Formula  Space group  Case  Functional  Result
low-temperature monoclinic BaBiO3  P21/c  -  HSE06 with spin–orbit coupling  300 K thermoelectric power (TEP) without doping -354 μV/K
Co2Ni3Ir  Cmmm  -  DFT (r2SCAN)  Ir quadrupolar coupling constant C_Q (absolute value) 43.4 MHz; highest Ir NQR frequency 21.7 MHz
RbWO(P2O7)  P21/c  at T = 300 K  r²SCAN+U  median group velocity of heat-carrying phonons along the direction of lowest thermal conductivity 0.91 km s⁻¹; κ-weighted median phonon lifetime for transport along the least conductive direction 3.6 ps
calcium nickel nitride  P42/mmc  -  DFT (r2SCAN)  net magnetic moment μ 0.00 μB per atom
Ta5NbIr2  P-4m2  -  DFT (r2SCAN)  Ir quadrupolar coupling constant C_Q (absolute value) 41.2 MHz; highest Ir NQR frequency 22.4 MHz
Ta2Pt  Fmmm  -  DFT (r2SCAN)  EFG asymmetry (Ta) 0.79; principal EFG component V_zz at the Pt site -13.1 ×10²¹ V/m²; EFG asymmetry (Pt) 0.14
MgPdPt2B  P4/mmm  -  DFT (r2SCAN)  Pd quadrupolar coupling constant C_Q (absolute value) 38.4 MHz; highest Pd NQR frequency 11.5 MHz; principal EFG component V_zz at the Pt site -13.3 ×10²¹ V/m²; EFG asymmetry (Pt) 0.10
Y2MgFe  P4/mmm  -  DFT (r2SCAN)  ΔH_f 0.05 eV per atom